Computed values

When SnKS$_{3}$ (P$\bar{1}$) (-4.5% biaxial strain parallel to (001)) is calculated with DFT-PBEsol, the energy relative to the unstrained cell is 9.989 meV/atom and the mean in-plane stress, positive in tension is -1.309 GPa.

We ran vdW-DF2 on ZrTiSe4 (P2/m) (+3% biaxial strain in the (100) plane) and found that its energy relative to the unstrained cell is 16.83 meV/atom and its mean in-plane stress, positive in tension is 3.149 GPa.

When inverse perovskite InTi$_{3}$N (+4.5% axial strain along [001] at fixed cross-section) is calculated with DFT-r2SCAN, the energy relative to the unstrained cell is 8.081 meV/atom and the uniaxial stress, positive in tension is 4.796 GPa.

When Mg3ZnTe4 (P-43m) (+4.5% biaxial strain in the (111) plane) is calculated with DFT-r2SCAN, the energy relative to the unstrained cell is 28.86 meV/atom and the mean in-plane stress, positive in tension is 3.018 GPa.

When Ga2Te5 (I4/m) (+1.2% biaxial strain in the (001) plane) is calculated with DFT-r2SCAN, the energy relative to the unstrained cell is 0.788 meV/atom and the mean in-plane stress, positive in tension is 0.386 GPa.

When SiO$_{2}$ (silicon(IV) oxide) (C222$_{1}$) (+1.5% axial strain in the [001] direction) is calculated with r2SCAN+D3(BJ), the energy relative to the unstrained cell is 0.582 meV/atom and the uniaxial stress, positive in tension is 0.821 GPa.

When Zr2NbCo2 (Immm) (+3.6% biaxial strain in the (001) plane) is calculated with MACE-MPA-0 (machine-learned potential), the energy relative to the unstrained cell is 30.56 meV/atom and the mean in-plane stress, positive in tension is 7.436 GPa.

When kesterite CZGeS (-1.5% biaxial strain parallel to (110)) is calculated with DFT-PBEsol, the energy relative to the unstrained cell is 4.074 meV/atom and the mean in-plane stress, positive in tension is -2.414 GPa.

When MgZrN2 (R-3m) (+2% biaxial strain in the (0001) plane, other dimensions held) is calculated with DFT-r2SCAN, the energy relative to the unstrained cell is 14.64 meV/atom and the mean in-plane stress, positive in tension is 10.11 GPa.

We ran PET-OMAD-S+D3(BJ) (machine-learned potential) on MgZnTe2 (P-4m2) (-2.25% biaxial strain in the (001) plane) and found that its energy relative to the unstrained cell is 4.511 meV/atom and its mean in-plane stress, positive in tension is -1.122 GPa.

When Mg$_{2}$Si (dimagnesium silicide) (Fm$\bar{3}$m) (-2% biaxial strain parallel to (111)) is calculated with DFT-r2SCAN, the energy relative to the unstrained cell is 7.893 meV/atom and the mean in-plane stress, positive in tension is -3.105 GPa.

When AlGaN$_{2}$ (P4/nmm) ((001) biaxial strain, ε$_{∥}$ = +1.6%, ε$_{⊥}$ = 0) is calculated with revTPSS, the energy relative to the unstrained cell is 6.788 meV/atom and the mean in-plane stress, positive in tension is 8.249 GPa.

When SnKH (Ama2) (-2% biaxial strain parallel to (001)) is calculated with DFT-PBEsol, the energy relative to the unstrained cell is 2.771 meV/atom and the mean in-plane stress, positive in tension is -0.783 GPa.

We ran DFT (LDA) on Cs2PbCl2At2 (I4/mmm) (-2% uniaxial strain along [110]) and found that its energy relative to the unstrained cell is 1.400 meV/atom and its uniaxial stress, positive in tension is -0.553 GPa.

We ran DFT-r2SCAN on tiemannite (mercury(II) selenide) (-2% biaxial strain parallel to (110)) and found that its energy relative to the unstrained cell is 5.201 meV/atom and its mean in-plane stress, positive in tension is -1.412 GPa.

We ran DFT (LDA) on SnAuAg$_{4}$ (C2) (-3.6% axial strain in the [001] direction) (remark: doubtful) and found that its energy relative to the unstrained cell is 7.503 meV/atom.

We ran GFN1-xTB (tight binding) on GeSi2 (P-3m1) (+0.5% biaxial strain in the (0001) plane) and found that its energy relative to the unstrained cell is 0.582 meV/atom and its mean in-plane stress, positive in tension is 0.814 GPa.

When MgZnSSe (R3m) (+3% biaxial strain in the (10-10) plane) is calculated with DFT-PBEsol, the energy relative to the unstrained cell is 11.95 meV/atom and the mean in-plane stress, positive in tension is 2.787 GPa.

We ran DFT (LDA) on GaO (gallium(II) oxide) (Imm2) (-1% axial strain in the [010] direction) and found that its energy relative to the unstrained cell is 0.463 meV/atom and its uniaxial stress, positive in tension is -1.002 GPa.

When AlGaBeSe$_{4}$ (I$\bar{4}$) (-0.8% biaxial strain parallel to (001)) is calculated with PET-OMAD-S (machine-learned potential), the energy relative to the unstrained cell is 0.632 meV/atom and the mean in-plane stress, positive in tension is -0.583 GPa.

When FeB (iron monoboride) (Cmcm) ([100]–[001] shear strain: +2.25%) is calculated with CHGNet 0.3.0 (machine-learned potential), the energy relative to the unstrained cell is 0.721 meV/atom and the shear stress is 1.331 GPa.

We ran MACE-MPA-0 (machine-learned potential) on powellite (calcium molybdenum oxide) (+1% biaxial strain parallel to (001)) and found that its energy relative to the unstrained cell is 1.132 meV/atom and its mean in-plane stress, positive in tension is 1.286 GPa.

When BiScSb$_{2}$Se$_{2}$Te$_{4}$ (Pm) (+1% biaxial strain parallel to (010)) is calculated with r2SCAN+D3(BJ), the energy relative to the unstrained cell is 1.073 meV/atom and the mean in-plane stress, positive in tension is 0.541 GPa.

When Ge$_{2}$Si (P$\bar{3}$m1) (+1.5% biaxial strain parallel to (0001)) is calculated with Tersoff (force field), the energy relative to the unstrained cell is 5.797 meV/atom and the mean in-plane stress, positive in tension is 2.786 GPa.

When beta-trisilicon tetranitride (-2% axial strain in the [0001] direction) is calculated with GFN1-xTB (tight binding), the energy relative to the unstrained cell is 4.733 meV/atom and the uniaxial stress, positive in tension is -6.722 GPa.

We ran r2SCAN+D3(BJ)-ATM on RhAgRb$_{2}$H$_{6}$ (P$\bar{3}$m1) (-3% biaxial strain parallel to (0001)) and found that its energy relative to the unstrained cell is 4.799 meV/atom and its mean in-plane stress, positive in tension is -1.724 GPa.

We ran MS-PBEl on AlGa$_{2}$NP$_{2}$ (I$\bar{4}$m2) (+1.5% axial strain in the [001] direction) and found that its energy relative to the unstrained cell is 0.960 meV/atom and its uniaxial stress, positive in tension is 1.424 GPa.

When In4Sb3P (Cm) (+1% uniaxial strain along [001]) is calculated with DFT-PBEsol, the energy relative to the unstrained cell is 0.528 meV/atom and the uniaxial stress, positive in tension is 0.565 GPa.

When NaCdPO$_{4}$ (sodium cadmium orthophosphate) (I$\bar{4}$) (-3% biaxial strain parallel to (100)) is calculated with DFT (LDA), the energy relative to the unstrained cell is 6.223 meV/atom and the mean in-plane stress, positive in tension is -2.353 GPa.

We ran MACE-MPA-0 (machine-learned potential) on Cu$_{2}$GeS$_{2}$Se (Imm2) ((001) biaxial strain, ε$_{∥}$ = +1%, ε$_{⊥}$ = 0) and found that its energy relative to the unstrained cell is 1.638 meV/atom and its mean in-plane stress, positive in tension is 1.291 GPa.

When AlGa$_{2}$N$_{3}$ (Imm2) (-1% biaxial strain parallel to (001)) is calculated with mBEEF, the energy relative to the unstrained cell is 2.628 meV/atom and the mean in-plane stress, positive in tension is -3.151 GPa.

We ran WC on SnAg$_{2}$MgTe$_{4}$ (I$\bar{4}$) (+2.4% axial strain in the [100] direction) and found that its energy relative to the unstrained cell is 1.126 meV/atom and its uniaxial stress, positive in tension is 0.454 GPa.